Relaxed structures from a DFT study of Ni at the Σ9 (114)[1-10] symmetric tilt grain boundary in fcc Cu

They can include metastable forms and reference structures, such as a clean host or a free molecule. Learned potentials proposed many of the starting structures, and made any amorphous part.

A periodic cell (Cu215Ni), relaxed in r2SCAN with the first 32 atoms held:
216
Lattice="10.1135 0 0 5.0567 10.727 0 0 0 22.9923" pbc="T T T"
Cu 5.689 7.987 0.037
Cu 8.217 7.987 0.037
Cu 10.745 7.987 0.037
Cu 13.273 7.987 0.037
Cu 3.16 4.641 0.603
Cu 5.689 4.641 0.603
Cu 8.217 4.641 0.603
Cu 10.745 4.641 0.603
Cu 0.632 0.581 1.017
Cu 3.16 0.581 1.017
Cu 5.689 0.581 1.017
Cu 8.217 0.581 1.017
Cu 4.425 6.601 1.585
Cu 6.953 6.601 1.585
Cu 9.481 6.601 1.585
Cu 12.009 6.601 1.585
Cu 0.632 1.237 21.408
Cu 3.16 1.237 21.408
Cu 5.689 1.237 21.408
Cu 8.217 1.237 21.408
Cu 4.425 5.945 21.976
Cu 6.953 5.945 21.976
Cu 9.481 5.945 21.976
Cu 12.009 5.945 21.976
Cu 6.953 10.004 22.389
Cu 9.481 10.004 22.389
Cu 12.009 10.004 22.389
Cu 14.538 10.004 22.389
Cu 1.896 2.623 22.955
Cu 4.425 2.623 22.955
Cu 6.953 2.623 22.955
Cu 9.481 2.623 22.955
Cu 4.425 9.21 2.015
Cu 6.953 9.21 2.016
Cu 9.481 9.21 2.014
Cu 12.01 9.21 2.014
Cu 3.162 2.746 2.147
Cu 5.69 2.746 2.146
Cu 8.219 2.746 2.147
Cu 10.747 2.745 2.147
Cu 3.161 5.034 3.028
Cu 5.69 5.033 3.028
Cu 8.218 5.033 3.028
Cu 10.746 5.033 3.027
Cu 1.898 0.832 3.16
Cu 4.426 0.832 3.16
Cu 6.954 0.833 3.16
Cu 9.482 0.832 3.16
Cu 5.689 7.465 3.58
Cu 8.217 7.465 3.579
Cu 10.745 7.465 3.578
Cu 13.273 7.465 3.579
Cu 1.898 3.26 4.227
Cu 4.426 3.26 4.226
Cu 6.955 3.26 4.226
Cu 9.483 3.26 4.226
Cu 5.691 9.758 4.309
Cu 8.22 9.757 4.309
Cu 10.748 9.758 4.308
Cu 13.276 9.758 4.309
Cu 4.427 5.731 5.046
Cu 6.957 5.731 5.046
Cu 9.485 5.732 5.046
Cu 12.012 5.732 5.046
Cu 3.164 1.404 5.248
Cu 5.692 1.404 5.25
Cu 8.221 1.404 5.248
Cu 10.749 1.405 5.249
Cu 4.428 8.042 5.751
Cu 6.957 8.042 5.751
Cu 9.486 8.041 5.752
Cu 12.013 8.041 5.752
Cu 3.163 3.953 6.253
Cu 5.693 3.953 6.251
Cu 8.223 3.953 6.253
Cu 10.749 3.954 6.251
Cu 6.958 10.352 6.455
Cu 9.486 10.352 6.455
Cu 12.014 10.352 6.455
Cu 14.543 10.352 6.455
Cu 3.164 6.326 7.193
Cu 5.694 6.328 7.192
Cu 8.224 6.326 7.193
Cu 10.751 6.327 7.192
Cu 1.901 2.097 7.272
Cu 4.43 2.097 7.272
Cu 6.959 2.097 7.272
Cu 9.488 2.096 7.272
Cu 5.697 8.622 7.922
Cu 8.227 8.618 7.926
Cu 10.754 8.617 7.927
Cu 13.281 8.618 7.925
Cu 4.429 4.527 8.338
Cu 6.961 4.527 8.338
Cu 9.495 4.526 8.346
Cu 12.008 4.527 8.346
Cu 0.639 0.327 8.474
Cu 3.167 0.327 8.473
Cu 5.696 0.324 8.472
Cu 8.224 0.326 8.473
Cu 3.167 2.616 9.347
Cu 5.694 2.615 9.348
Cu 8.221 2.615 9.347
Cu 10.751 2.62 9.35
Cu 4.431 6.879 9.482
Cu 6.962 6.878 9.482
Cu 9.496 6.858 9.491
Cu 12.01 6.859 9.491
Cu 6.961 9.488 9.917
Cu 9.488 9.486 9.916
Cu 12.019 9.486 9.916
Cu 14.546 9.488 9.917
Cu 3.157 4.782 10.476
Cu 5.697 4.781 10.476
Cu 8.236 4.78 10.476
Ni 10.754 4.768 10.483
Cu 0.638 0.726 10.896
Cu 3.164 0.725 10.898
Cu 5.694 0.722 10.895
Cu 8.224 0.724 10.898
Cu 4.429 2.742 11.527
Cu 6.96 2.741 11.527
Cu 1.897 2.755 11.518
Cu 9.492 2.754 11.518
Cu 5.696 8.093 11.458
Cu 8.225 8.093 11.459
Cu 10.753 8.096 11.458
Cu 13.281 8.093 11.458
Cu 4.43 6.077 12.097
Cu 6.964 6.077 12.097
Cu 9.497 6.075 12.088
Cu 12.009 6.074 12.088
Cu 6.956 10.139 12.509
Cu 9.486 10.135 12.508
Cu 12.013 10.135 12.509
Cu 14.543 10.139 12.509
Cu 3.167 4.121 13.077
Cu 5.696 4.12 13.078
Cu 8.224 4.12 13.077
Cu 10.752 4.126 13.069
Cu 3.163 1.511 13.5
Cu 5.693 1.51 13.504
Cu 8.223 1.511 13.5
Cu 10.749 1.515 13.502
Cu 4.432 7.974 13.639
Cu 6.96 7.974 13.639
Cu 9.487 7.971 13.639
Cu 12.018 7.971 13.639
Cu 4.432 5.686 14.52
Cu 6.961 5.686 14.52
Cu 9.488 5.687 14.518
Cu 12.017 5.687 14.518
Cu 5.693 9.888 14.652
Cu 8.222 9.888 14.652
Cu 10.75 9.885 14.651
Cu 13.278 9.887 14.652
Cu 1.901 3.256 15.069
Cu 4.429 3.254 15.069
Cu 6.961 3.254 15.069
Cu 9.489 3.256 15.069
Cu 5.695 7.461 15.718
Cu 8.223 7.46 15.719
Cu 10.751 7.461 15.718
Cu 13.279 7.46 15.719
Cu 1.899 0.963 15.798
Cu 4.427 0.961 15.798
Cu 6.955 0.96 15.798
Cu 9.484 0.962 15.798
Cu 3.166 4.988 16.538
Cu 5.695 4.989 16.538
Cu 8.223 4.988 16.538
Cu 10.751 4.99 16.535
Cu 4.426 9.315 16.741
Cu 6.956 9.316 16.741
Cu 9.484 9.316 16.742
Cu 12.012 9.315 16.742
Cu 3.163 2.678 17.242
Cu 5.691 2.678 17.239
Cu 8.22 2.677 17.242
Cu 10.748 2.679 17.242
Cu 4.428 6.768 17.742
Cu 6.956 6.768 17.743
Cu 9.485 6.768 17.743
Cu 12.013 6.768 17.743
Cu 0.632 0.368 17.945
Cu 3.16 0.368 17.946
Cu 5.688 0.368 17.946
Cu 8.217 0.368 17.946
Cu 4.427 4.395 18.684
Cu 6.955 4.395 18.684
Cu 9.484 4.396 18.683
Cu 12.012 4.396 18.683
Cu 5.689 8.622 18.766
Cu 8.217 8.622 18.766
Cu 10.745 8.622 18.767
Cu 13.274 8.623 18.767
Cu 1.896 2.102 19.414
Cu 4.425 2.102 19.414
Cu 6.952 2.102 19.414
Cu 9.481 2.102 19.414
Cu 3.161 6.196 19.833
Cu 5.689 6.195 19.832
Cu 8.218 6.196 19.833
Cu 10.746 6.195 19.833
Cu 6.951 10.397 19.964
Cu 9.48 10.397 19.965
Cu 12.008 10.397 19.964
Cu 14.537 10.397 19.964
Cu 4.424 8.109 20.846
Cu 6.952 8.109 20.846
Cu 9.48 8.109 20.846
Cu 12.009 8.109 20.846
Cu 3.161 3.847 20.978
Cu 5.69 3.847 20.979
Cu 8.219 3.847 20.977
Cu 10.747 3.847 20.978

A periodic cell (Cu215Ni), relaxed in r2SCAN with the first 32 atoms held:
216
Lattice="10.1135 0 0 5.0567 10.727 0 0 0 22.9923" pbc="T T T"
Cu 5.689 7.987 0.037
Cu 8.217 7.987 0.037
Cu 10.745 7.987 0.037
Cu 13.273 7.987 0.037
Cu 3.16 4.641 0.603
Cu 5.689 4.641 0.603
Cu 8.217 4.641 0.603
Cu 10.745 4.641 0.603
Cu 0.632 0.581 1.017
Cu 3.16 0.581 1.017
Cu 5.689 0.581 1.017
Cu 8.217 0.581 1.017
Cu 4.425 6.601 1.585
Cu 6.953 6.601 1.585
Cu 9.481 6.601 1.585
Cu 12.009 6.601 1.585
Cu 0.632 1.237 21.408
Cu 3.16 1.237 21.408
Cu 5.689 1.237 21.408
Cu 8.217 1.237 21.408
Cu 4.425 5.945 21.976
Cu 6.953 5.945 21.976
Cu 9.481 5.945 21.976
Cu 12.009 5.945 21.976
Cu 6.953 10.004 22.389
Cu 9.481 10.004 22.389
Cu 12.009 10.004 22.389
Cu 14.538 10.004 22.389
Cu 1.896 2.623 22.955
Cu 4.425 2.623 22.955
Cu 6.953 2.623 22.955
Cu 9.481 2.623 22.955
Cu 4.425 9.21 2.016
Cu 6.953 9.21 2.016
Cu 9.482 9.21 2.015
Cu 12.009 9.21 2.015
Cu 3.162 2.745 2.146
Cu 5.69 2.745 2.147
Cu 8.218 2.745 2.146
Cu 10.747 2.745 2.145
Cu 3.163 5.034 3.027
Cu 5.69 5.034 3.028
Cu 8.218 5.033 3.027
Cu 10.747 5.033 3.027
Cu 1.897 0.833 3.162
Cu 4.425 0.833 3.161
Cu 6.954 0.833 3.162
Cu 9.483 0.833 3.162
Cu 5.689 7.465 3.58
Cu 8.217 7.465 3.579
Cu 10.745 7.465 3.578
Cu 13.273 7.465 3.579
Cu 1.898 3.26 4.223
Cu 4.426 3.259 4.225
Cu 6.955 3.259 4.225
Cu 9.483 3.26 4.223
Cu 5.691 9.759 4.31
Cu 8.22 9.758 4.309
Cu 10.748 9.758 4.309
Cu 13.277 9.758 4.309
Cu 4.427 5.731 5.047
Cu 6.957 5.731 5.047
Cu 9.485 5.73 5.045
Cu 12.012 5.73 5.045
Cu 3.162 1.407 5.253
Cu 5.692 1.405 5.25
Cu 8.223 1.406 5.253
Cu 10.749 1.408 5.252
Cu 4.428 8.042 5.751
Cu 6.958 8.042 5.751
Cu 9.486 8.04 5.751
Cu 12.013 8.04 5.751
Cu 3.163 3.95 6.249
Cu 8.223 3.949 6.25
Cu 10.75 3.949 6.248
Cu 5.693 3.95 6.249
Cu 6.957 10.354 6.456
Cu 9.486 10.352 6.454
Cu 12.015 10.351 6.454
Cu 14.544 10.353 6.456
Cu 3.163 6.323 7.194
Cu 5.694 6.328 7.191
Cu 8.226 6.323 7.195
Cu 10.751 6.322 7.193
Cu 1.897 2.099 7.282
Cu 4.43 2.097 7.274
Cu 6.96 2.096 7.274
Cu 9.492 2.099 7.283
Cu 5.697 8.623 7.921
Cu 8.224 8.62 7.921
Cu 10.754 8.617 7.922
Cu 13.283 8.619 7.922
Cu 4.431 4.524 8.335
Cu 6.961 4.524 8.335
Cu 9.494 4.511 8.339
Cu 12.01 4.512 8.339
Cu 0.638 0.334 8.476
Cu 3.167 0.326 8.471
Cu 5.695 0.324 8.471
Cu 8.223 0.324 8.471
Cu 3.154 2.613 9.348
Cu 5.694 2.614 9.348
Cu 8.234 2.612 9.348
Ni 10.752 2.612 9.344
Cu 4.432 6.877 9.481
Cu 6.96 6.877 9.481
Cu 9.489 6.874 9.482
Cu 12.018 6.875 9.481
Cu 6.96 9.489 9.914
Cu 9.488 9.487 9.914
Cu 12.018 9.487 9.914
Cu 14.547 9.488 9.914
Cu 3.17 4.781 10.473
Cu 5.697 4.779 10.476
Cu 8.224 4.78 10.473
Cu 10.754 4.769 10.472
Cu 0.638 0.73 10.885
Cu 3.165 0.723 10.894
Cu 5.695 0.72 10.894
Cu 8.225 0.722 10.894
Cu 1.896 2.745 11.512
Cu 4.429 2.739 11.525
Cu 6.961 2.738 11.525
Cu 9.494 2.744 11.512
Cu 5.696 8.094 11.458
Cu 8.223 8.097 11.458
Cu 10.752 8.095 11.457
Cu 13.282 8.097 11.458
Cu 4.431 6.078 12.097
Cu 6.963 6.078 12.097
Cu 9.49 6.079 12.093
Cu 12.016 6.079 12.093
Cu 6.955 10.139 12.506
Cu 9.484 10.138 12.508
Cu 12.016 10.138 12.508
Cu 14.545 10.138 12.507
Cu 3.166 4.116 13.076
Cu 5.696 4.118 13.077
Cu 8.226 4.116 13.077
Cu 10.753 4.119 13.074
Cu 3.164 1.513 13.503
Cu 5.693 1.511 13.503
Cu 8.223 1.512 13.503
Cu 10.75 1.512 13.5
Cu 4.432 7.974 13.641
Cu 6.96 7.974 13.641
Cu 9.488 7.975 13.639
Cu 12.017 7.974 13.639
Cu 4.432 5.684 14.52
Cu 6.961 5.684 14.52
Cu 9.489 5.686 14.518
Cu 12.017 5.686 14.518
Cu 5.693 9.889 14.651
Cu 8.221 9.889 14.65
Cu 10.75 9.888 14.65
Cu 13.279 9.889 14.65
Cu 1.902 3.254 15.069
Cu 4.432 3.254 15.071
Cu 6.959 3.254 15.072
Cu 9.489 3.254 15.069
Cu 5.695 7.46 15.719
Cu 8.223 7.46 15.717
Cu 10.751 7.46 15.717
Cu 13.279 7.46 15.718
Cu 1.899 0.962 15.799
Cu 4.428 0.961 15.799
Cu 6.955 0.961 15.799
Cu 9.484 0.962 15.799
Cu 3.166 4.989 16.537
Cu 5.695 4.989 16.539
Cu 8.224 4.989 16.537
Cu 10.752 4.988 16.537
Cu 4.427 9.315 16.741
Cu 6.956 9.315 16.741
Cu 9.484 9.315 16.74
Cu 12.012 9.315 16.74
Cu 3.163 2.678 17.241
Cu 5.692 2.678 17.243
Cu 8.221 2.678 17.241
Cu 10.749 2.678 17.242
Cu 4.427 6.768 17.743
Cu 6.957 6.768 17.743
Cu 9.485 6.768 17.743
Cu 12.013 6.768 17.743
Cu 0.632 0.367 17.946
Cu 3.16 0.368 17.946
Cu 5.689 0.367 17.946
Cu 8.217 0.367 17.946
Cu 4.427 4.395 18.684
Cu 6.956 4.395 18.684
Cu 9.484 4.395 18.684
Cu 12.013 4.395 18.685
Cu 5.689 8.622 18.767
Cu 8.217 8.622 18.766
Cu 10.745 8.622 18.766
Cu 13.274 8.623 18.766
Cu 1.896 2.102 19.414
Cu 4.424 2.102 19.414
Cu 6.953 2.102 19.413
Cu 9.481 2.102 19.414
Cu 3.161 6.196 19.833
Cu 5.69 6.196 19.833
Cu 8.218 6.196 19.833
Cu 10.746 6.196 19.833
Cu 6.952 10.397 19.965
Cu 9.48 10.397 19.964
Cu 12.008 10.397 19.964
Cu 14.536 10.397 19.965
Cu 4.423 8.109 20.846
Cu 6.952 8.109 20.846
Cu 9.48 8.109 20.845
Cu 12.009 8.109 20.845
Cu 3.162 3.847 20.979
Cu 5.69 3.847 20.977
Cu 8.218 3.846 20.978
Cu 10.747 3.847 20.978

A periodic cell (Cu215Ni), relaxed in r2SCAN with the first 32 atoms held:
216
Lattice="10.1135 0 0 5.0567 10.727 0 0 0 22.9923" pbc="T T T"
Cu 5.689 7.987 0.037
Cu 8.217 7.987 0.037
Cu 10.745 7.987 0.037
Cu 13.273 7.987 0.037
Cu 3.16 4.641 0.603
Cu 5.689 4.641 0.603
Cu 8.217 4.641 0.603
Cu 10.745 4.641 0.603
Cu 0.632 0.581 1.017
Cu 3.16 0.581 1.017
Cu 5.689 0.581 1.017
Cu 8.217 0.581 1.017
Cu 4.425 6.601 1.585
Cu 6.953 6.601 1.585
Cu 9.481 6.601 1.585
Cu 12.009 6.601 1.585
Cu 0.632 1.237 21.408
Cu 3.16 1.237 21.408
Cu 5.689 1.237 21.408
Cu 8.217 1.237 21.408
Cu 4.425 5.945 21.976
Cu 6.953 5.945 21.976
Cu 9.481 5.945 21.976
Cu 12.009 5.945 21.976
Cu 6.953 10.004 22.389
Cu 9.481 10.004 22.389
Cu 12.009 10.004 22.389
Cu 14.538 10.004 22.389
Cu 1.896 2.623 22.955
Cu 4.425 2.623 22.955
Cu 6.953 2.623 22.955
Cu 9.481 2.623 22.955
Cu 4.425 9.21 2.016
Cu 6.953 9.21 2.016
Cu 9.482 9.209 2.015
Cu 12.01 9.21 2.015
Cu 3.162 2.745 2.146
Cu 5.691 2.746 2.146
Cu 8.218 2.746 2.146
Cu 10.747 2.745 2.146
Cu 3.162 5.034 3.028
Cu 5.69 5.034 3.029
Cu 8.22 5.034 3.028
Cu 10.747 5.034 3.028
Cu 1.897 0.833 3.16
Cu 4.426 0.831 3.16
Cu 6.954 0.832 3.16
Cu 9.482 0.832 3.16
Cu 5.688 7.465 3.58
Cu 8.217 7.465 3.58
Cu 10.746 7.465 3.58
Cu 13.273 7.465 3.58
Cu 1.898 3.259 4.224
Cu 4.426 3.259 4.224
Cu 6.955 3.259 4.225
Cu 9.483 3.259 4.224
Cu 5.691 9.758 4.31
Cu 8.22 9.758 4.31
Cu 10.748 9.757 4.31
Cu 13.276 9.757 4.31
Cu 4.426 5.734 5.049
Cu 6.956 5.733 5.045
Cu 9.487 5.733 5.049
Cu 12.013 5.734 5.048
Cu 3.164 1.404 5.249
Cu 5.692 1.403 5.248
Cu 8.221 1.404 5.248
Cu 10.749 1.404 5.249
Cu 4.427 8.043 5.754
Cu 6.957 8.044 5.752
Cu 9.487 8.043 5.753
Cu 12.014 8.042 5.753
Cu 3.164 3.953 6.248
Cu 5.693 3.952 6.247
Cu 8.222 3.952 6.246
Cu 10.75 3.952 6.248
Cu 6.958 10.354 6.457
Cu 9.488 10.352 6.458
Cu 12.014 10.351 6.457
Cu 14.541 10.352 6.459
Cu 3.16 6.331 7.203
Cu 5.693 6.33 7.19
Cu 8.223 6.329 7.19
Cu 10.755 6.33 7.203
Cu 1.902 2.098 7.273
Cu 4.43 2.098 7.272
Cu 6.959 2.096 7.27
Cu 9.487 2.098 7.272
Cu 5.696 8.623 7.924
Cu 8.227 8.623 7.924
Cu 10.76 8.614 7.935
Cu 13.277 8.615 7.935
Cu 4.432 4.526 8.331
Cu 6.959 4.526 8.331
Cu 9.486 4.525 8.33
Cu 12.016 4.533 8.334
Cu 0.638 0.328 8.475
Cu 3.168 0.328 8.475
Cu 5.697 0.324 8.475
Cu 8.223 0.324 8.475
Cu 3.165 2.622 9.348
Cu 5.694 2.615 9.346
Cu 8.223 2.615 9.346
Cu 10.751 2.621 9.348
Cu 4.419 6.88 9.474
Cu 6.961 6.878 9.477
Cu 9.503 6.879 9.474
Ni 12.017 6.876 9.475
Cu 6.961 9.489 9.918
Cu 9.489 9.489 9.919
Cu 12.018 9.479 9.917
Cu 14.547 9.49 9.919
Cu 3.162 4.804 10.46
Cu 5.695 4.785 10.469
Cu 8.226 4.784 10.469
Cu 10.759 4.803 10.46
Cu 0.637 0.727 10.897
Cu 3.167 0.727 10.897
Cu 5.696 0.725 10.896
Cu 8.222 0.725 10.897
Cu 10.757 8.072 11.437
Cu 13.277 8.071 11.436
Cu 1.902 2.749 11.524
Cu 6.959 2.746 11.526
Cu 4.429 2.751 11.522
Cu 9.489 2.751 11.523
Cu 5.695 8.088 11.454
Cu 8.226 8.087 11.454
Cu 4.434 6.07 12.099
Cu 6.961 6.073 12.098
Cu 9.487 6.07 12.099
Cu 12.017 6.071 12.094
Cu 6.957 10.134 12.505
Cu 9.487 10.131 12.503
Cu 12.014 10.125 12.5
Cu 14.541 10.131 12.503
Cu 3.167 4.118 13.082
Cu 5.695 4.117 13.082
Cu 8.224 4.117 13.082
Cu 10.753 4.117 13.082
Cu 3.164 1.51 13.502
Cu 5.692 1.508 13.501
Cu 8.221 1.508 13.501
Cu 10.749 1.509 13.502
Cu 4.429 7.972 13.633
Cu 6.96 7.972 13.637
Cu 9.491 7.972 13.633
Cu 12.017 7.969 13.631
Cu 4.432 5.686 14.522
Cu 6.96 5.686 14.523
Cu 9.489 5.686 14.522
Cu 12.017 5.686 14.521
Cu 5.693 9.886 14.648
Cu 8.222 9.886 14.648
Cu 10.752 9.885 14.646
Cu 13.277 9.885 14.646
Cu 1.902 3.252 15.072
Cu 4.431 3.252 15.073
Cu 6.959 3.252 15.072
Cu 9.487 3.252 15.073
Cu 5.694 7.462 15.716
Cu 8.224 7.462 15.716
Cu 10.752 7.462 15.715
Cu 13.279 7.462 15.715
Cu 1.899 0.959 15.799
Cu 4.428 0.958 15.797
Cu 6.956 0.959 15.798
Cu 9.483 0.958 15.797
Cu 3.166 4.988 16.539
Cu 5.694 4.988 16.539
Cu 8.223 4.988 16.539
Cu 10.752 4.988 16.539
Cu 4.427 9.315 16.739
Cu 6.956 9.315 16.74
Cu 9.485 9.315 16.739
Cu 12.012 9.315 16.74
Cu 3.164 2.676 17.242
Cu 5.692 2.676 17.242
Cu 8.22 2.676 17.242
Cu 10.748 2.676 17.242
Cu 4.428 6.768 17.74
Cu 6.956 6.768 17.742
Cu 9.485 6.769 17.741
Cu 12.013 6.768 17.741
Cu 0.632 0.366 17.946
Cu 3.161 0.366 17.946
Cu 5.689 0.367 17.946
Cu 8.217 0.367 17.947
Cu 4.427 4.395 18.685
Cu 6.955 4.395 18.683
Cu 9.484 4.395 18.685
Cu 12.012 4.394 18.684
Cu 5.689 8.622 18.765
Cu 8.217 8.622 18.765
Cu 10.746 8.623 18.766
Cu 13.274 8.622 18.766
Cu 1.896 2.101 19.414
Cu 4.424 2.102 19.414
Cu 6.952 2.102 19.414
Cu 9.481 2.101 19.414
Cu 3.161 6.196 19.832
Cu 5.689 6.196 19.832
Cu 8.218 6.196 19.832
Cu 10.747 6.196 19.832
Cu 6.952 10.397 19.965
Cu 9.48 10.397 19.965
Cu 12.009 10.397 19.965
Cu 14.537 10.397 19.965
Cu 4.424 8.109 20.846
Cu 6.952 8.109 20.845
Cu 9.481 8.109 20.845
Cu 12.009 8.109 20.845
Cu 3.161 3.847 20.978
Cu 5.69 3.847 20.978
Cu 8.218 3.847 20.978
Cu 10.746 3.846 20.978

A periodic cell (Cu215Ni), relaxed in r2SCAN with the first 32 atoms held:
216
Lattice="10.1135 0 0 5.0567 10.727 0 0 0 22.9923" pbc="T T T"
Cu 5.689 7.987 0.037
Cu 8.217 7.987 0.037
Cu 10.745 7.987 0.037
Cu 13.273 7.987 0.037
Cu 3.16 4.641 0.603
Cu 5.689 4.641 0.603
Cu 8.217 4.641 0.603
Cu 10.745 4.641 0.603
Cu 0.632 0.581 1.017
Cu 3.16 0.581 1.017
Cu 5.689 0.581 1.017
Cu 8.217 0.581 1.017
Cu 4.425 6.601 1.585
Cu 6.953 6.601 1.585
Cu 9.481 6.601 1.585
Cu 12.009 6.601 1.585
Cu 0.632 1.237 21.408
Cu 3.16 1.237 21.408
Cu 5.689 1.237 21.408
Cu 8.217 1.237 21.408
Cu 4.425 5.945 21.976
Cu 6.953 5.945 21.976
Cu 9.481 5.945 21.976
Cu 12.009 5.945 21.976
Cu 6.953 10.004 22.389
Cu 9.481 10.004 22.389
Cu 12.009 10.004 22.389
Cu 14.538 10.004 22.389
Cu 1.896 2.623 22.955
Cu 4.425 2.623 22.955
Cu 6.953 2.623 22.955
Cu 9.481 2.623 22.955
Cu 4.425 9.209 2.015
Cu 6.953 9.209 2.015
Cu 9.482 9.21 2.015
Cu 12.01 9.21 2.015
Cu 3.162 2.746 2.146
Cu 5.69 2.745 2.146
Cu 8.218 2.746 2.146
Cu 10.747 2.745 2.146
Cu 3.162 5.034 3.027
Cu 5.69 5.033 3.028
Cu 8.218 5.033 3.027
Cu 10.747 5.033 3.027
Cu 1.897 0.833 3.16
Cu 4.425 0.833 3.161
Cu 6.954 0.833 3.162
Cu 9.482 0.833 3.16
Cu 5.689 7.464 3.58
Cu 8.217 7.465 3.579
Cu 10.745 7.465 3.579
Cu 13.274 7.465 3.579
Cu 1.898 3.26 4.224
Cu 4.426 3.259 4.225
Cu 6.955 3.259 4.225
Cu 9.483 3.259 4.224
Cu 5.691 9.758 4.307
Cu 8.219 9.758 4.308
Cu 10.748 9.758 4.309
Cu 13.277 9.758 4.308
Cu 4.428 5.731 5.047
Cu 6.957 5.731 5.047
Cu 9.485 5.731 5.046
Cu 12.013 5.731 5.046
Cu 5.692 1.405 5.25
Cu 10.749 1.406 5.249
Cu 3.163 1.405 5.251
Cu 8.222 1.405 5.251
Cu 4.429 8.042 5.752
Cu 6.957 8.042 5.752
Cu 9.485 8.041 5.751
Cu 12.014 8.041 5.751
Cu 3.164 3.95 6.25
Cu 8.223 3.95 6.25
Cu 10.75 3.951 6.249
Cu 5.693 3.952 6.25
Cu 6.955 10.353 6.456
Cu 9.485 10.352 6.454
Cu 12.016 10.352 6.454
Cu 14.545 10.353 6.456
Cu 3.165 6.324 7.191
Cu 5.694 6.326 7.195
Cu 8.223 6.324 7.191
Cu 10.751 6.326 7.193
Cu 1.901 2.096 7.276
Cu 4.43 2.097 7.274
Cu 6.96 2.097 7.274
Cu 9.489 2.096 7.276
Cu 5.697 8.622 7.925
Cu 8.224 8.617 7.924
Cu 10.753 8.619 7.921
Cu 13.283 8.617 7.924
Cu 4.43 4.523 8.339
Cu 6.961 4.522 8.339
Cu 9.489 4.521 8.339
Cu 12.015 4.521 8.338
Cu 0.639 0.328 8.483
Cu 3.169 0.324 8.47
Cu 5.696 0.324 8.47
Cu 8.223 0.323 8.47
Cu 3.165 2.609 9.354
Cu 5.694 2.611 9.351
Cu 8.223 2.609 9.354
Cu 10.751 2.603 9.359
Cu 4.431 6.876 9.485
Cu 6.961 6.876 9.485
Cu 9.489 6.875 9.486
Cu 12.017 6.875 9.485
Cu 6.956 9.495 9.918
Cu 9.488 9.486 9.912
Cu 12.019 9.485 9.912
Cu 14.551 9.495 9.918
Cu 3.168 4.773 10.482
Cu 5.697 4.774 10.48
Cu 8.226 4.772 10.482
Cu 10.753 4.771 10.48
Ni 0.637 0.713 10.886
Cu 3.154 0.714 10.894
Cu 5.695 0.714 10.893
Cu 8.235 0.714 10.893
Cu 1.894 2.716 11.535
Cu 4.428 2.728 11.532
Cu 6.961 2.727 11.532
Cu 9.495 2.716 11.535
Cu 5.696 8.102 11.461
Cu 8.223 8.103 11.46
Cu 10.753 8.103 11.461
Cu 13.282 8.102 11.46
Cu 4.434 6.084 12.095
Cu 6.96 6.084 12.095
Cu 9.49 6.083 12.094
Cu 12.017 6.083 12.094
Cu 9.482 10.142 12.513
Cu 12.016 10.142 12.512
Cu 6.947 10.151 12.506
Cu 14.552 10.15 12.506
Cu 3.165 4.121 13.071
Cu 5.696 4.12 13.074
Cu 8.225 4.121 13.072
Cu 10.752 4.119 13.074
Cu 3.165 1.513 13.511
Cu 5.693 1.51 13.507
Cu 8.22 1.513 13.512
Cu 10.749 1.506 13.496
Cu 4.43 7.979 13.64
Cu 6.961 7.98 13.64
Cu 9.487 7.976 13.64
Cu 12.017 7.976 13.64
Cu 4.431 5.688 14.517
Cu 6.96 5.688 14.517
Cu 9.489 5.686 14.518
Cu 12.016 5.686 14.518
Cu 5.693 9.89 14.651
Cu 8.22 9.889 14.651
Cu 10.75 9.888 14.654
Cu 13.279 9.889 14.651
Cu 1.902 3.255 15.069
Cu 4.43 3.256 15.068
Cu 6.96 3.256 15.068
Cu 9.488 3.255 15.069
Cu 5.694 7.462 15.717
Cu 8.223 7.46 15.719
Cu 10.751 7.461 15.717
Cu 13.279 7.46 15.719
Cu 1.898 0.963 15.801
Cu 4.426 0.962 15.8
Cu 6.956 0.962 15.8
Cu 9.485 0.963 15.801
Cu 3.166 4.989 16.537
Cu 5.694 4.989 16.535
Cu 8.223 4.99 16.537
Cu 10.751 4.989 16.537
Cu 4.427 9.316 16.741
Cu 6.955 9.316 16.741
Cu 9.483 9.315 16.742
Cu 12.012 9.315 16.742
Cu 3.163 2.679 17.242
Cu 5.692 2.679 17.24
Cu 8.22 2.679 17.242
Cu 10.748 2.679 17.242
Cu 4.428 6.768 17.743
Cu 6.955 6.768 17.742
Cu 9.485 6.768 17.743
Cu 12.012 6.768 17.743
Cu 0.632 0.368 17.948
Cu 3.161 0.368 17.947
Cu 5.689 0.368 17.945
Cu 8.217 0.368 17.947
Cu 4.428 4.396 18.683
Cu 6.955 4.396 18.683
Cu 9.484 4.396 18.683
Cu 12.013 4.396 18.684
Cu 5.689 8.623 18.767
Cu 8.217 8.623 18.766
Cu 10.745 8.623 18.767
Cu 13.274 8.623 18.766
Cu 1.896 2.102 19.414
Cu 4.425 2.103 19.414
Cu 6.952 2.103 19.414
Cu 9.481 2.102 19.414
Cu 3.161 6.196 19.832
Cu 5.689 6.196 19.833
Cu 8.218 6.196 19.832
Cu 10.746 6.195 19.833
Cu 6.952 10.397 19.965
Cu 9.48 10.397 19.965
Cu 12.008 10.397 19.964
Cu 14.536 10.397 19.965
Cu 4.423 8.109 20.846
Cu 6.952 8.109 20.846
Cu 9.48 8.109 20.845
Cu 12.009 8.109 20.845
Cu 3.162 3.847 20.978
Cu 5.69 3.847 20.978
Cu 8.218 3.847 20.978
Cu 10.746 3.847 20.978
